Computed values

crystal; symmetry; case; method; remark; result
Ga2CuLa; R-3m; -; DFT-r2SCAN; -; bulk resistivity at room temperature 24 μΩ-cm
HgO2; Pa-3; -; DFT-r2SCAN; -; "cell parameter a 5.488 angstrom; mass per unit volume 9.347 g/cc; average nearest-neighbor distance 1.773 angstrom"
Al2In3P2Sb3; R3m; uniaxial strain ε = +1.5% along [1-100]; HSEsol; -; V/N 28 A^3/atom
Al2In2AsSb3; P-4m2; -; PET-OMAD-S (machine-learned potential); -; enthalpy of formation -0.1 eV atom⁻¹
NbSe2Br2; C2/m; lattice fixed to that of NbSe2I2; HSE06+D3; -; computed lowest direct band-gap energy E_dir 2.027 eV
Sn2ZrS2Se4; P3m1; +2.4% [0001] uniaxial strain, lateral dimensions fixed; r2SCAN+D3(BJ); without LO-TO splitting; highest Γ-point phonon frequency 324 cm⁻¹
CdMgSe2; P-4m2; -; B3PW91; -; computed band gap 2.6 eV
ZnYAsS; R-3m; lattice fixed to that of YZnPS; HSE06+D3(BJ); -; computed band gap 1.5 eV
Ag2ScGaSe2Te2; C2; -; PET-MAD-S 1.6 (machine-learned potential); -; "arithmetic mean of the Voigt and Reuss shear moduli 10.96 GPa; E_VRH 30.49 GPa; ν_VRH 0.391; speed of sound (longitudinal, polycrystalline) 3.396 km/s; polycrystalline shear wave velocity 1.436 km/s; elastic-constant Debye temperature TD 157.3 K"
Ni10PtFe; C2/m; -; SevenNet-0 (machine-learned potential); -; V/N 11 A^3/atom
KRbCl2; Fm-3m; -; SOGGA; -; enthalpy of formation -1.9 eV atom⁻¹
Ga2Ca3O6; I4/mmm; pressurized to 9 GPa; DFT-PBEsol; doubtful: two programs disagree under PBEsol; ne − no -0.037
RuVP; F-43m; -; PET-MAD-S 1.6 (machine-learned potential); -; enthalpy of formation -0.6 eV atom⁻¹
Mo; Im-3m; +1.6% biaxial strain in the (111) plane; DFT (LDA); -; "ab-plane ρ × λ 5.780 10⁻¹⁶ Ω m²; ρλ figure of merit for c-axis transport 5.785 10⁻¹⁶ Ω m²; average in-plane normal stress (+ tensile, − compressive) 6.837 GPa"
SnPbMg2S4; P2/m; -; DFT-PBEsol; -; "cell parameter a 6.726 angstrom; unit-cell parameter b 3.885 angstrom; c-axis length 6.865 angstrom; mass per unit volume 4.924 g/cc; average nearest-neighbor distance 2.702 angstrom; angle β between the conventional lattice vectors a and c 109.1 °"
ZrSn3Se8; P2/m; on the lattice of VSn3Se8; DFT (LDA); -; computed band gap 0.0 eV